Simulation summary

[r2SCAN] BaSrAgAuO4 (space group P-1): average distance between Ba and its 6 nearest neighbours = 2.726 Å
[r2SCAN] Ba3LaO4 (space group C2/m): average distance between Ba and its 6 nearest neighbours = 2.786 Å
[r2SCAN] BaSr3Ca2S6 (space group Cm): average distance between Ba and its 6 nearest neighbours = 3.111 Å, average distance between Sr and its 6 nearest neighbours = 3.020 Å
[r2SCAN] Ba3SrCaO5 (space group Cm): average distance between Ba and its 6 nearest neighbours = 2.728 Å
[HSE06] Ba3Sr3O2S4 (space group Cm): average distance between Ba and its 6 nearest neighbours = 3.016 Å, average distance between Sr and its 6 nearest neighbours = 2.956 Å
[r2SCAN] BaSr₂Au₃O₆ (space group C2/m): average distance between Ba and its 6 nearest neighbours = 2.654 Å, average distance between Sr and its 6 nearest neighbours = 2.516 Å
[HSE06] BaCaPdO₄ (space group P2/m): average distance between Ba and its 6 nearest neighbours = 2.637 Å, average distance between Ca and its 6 nearest neighbours = 2.337 Å
[HSE06] BaSr5S2Se4 (space group Cm): average distance between Ba and its 6 nearest neighbours = 3.190 Å, average distance between Sr and its 6 nearest neighbours = 3.116 Å
[HSE06] BaPbHf2O6 (space group Cm): average distance between Ba and its 6 nearest neighbours = 2.730 Å, average distance between Pb and its 6 nearest neighbours = 2.634 Å
[r2SCAN] BaSrCa2I8 (space group Immm): average distance between Ba and its 6 nearest neighbours = 3.414 Å
[PBEsol] Ba3SrSn2Te6 (space group Cm): average distance between Ba and its 6 nearest neighbours = 3.430 Å, average distance between Sr and its 6 nearest neighbours = 3.325 Å